Computed values

## Li2BaTa2O7 [I4/mmm], -1.5% uniaxial strain along [110]
DFT (PBEsol) results
volume per atom: 12.0 A^3/atom

## Zn3TeO6 [R3], -3.6% biaxial strain in the (0001) plane
DFT (PBEsol) results
remark: doubtful
m_h* (harmonic average over directions): 1.688 m_e
strain-induced change in total energy: 31.59 meV/atom

## CoCu [P4/nmm]
PET-OMat-S (machine-learned potential) results
wavenumber of the lowest-lying optical phonon at the Brillouin zone centre (negative if imaginary): 131.4 cm-1

## Ga3AlP3As [Amm2], +2.4% uniaxial strain along [100]
GFN1-xTB (tight binding) results
strain-induced change in total energy: 3.560 meV/atom
uniaxial stress σ (positive in tension): 2.113 GPa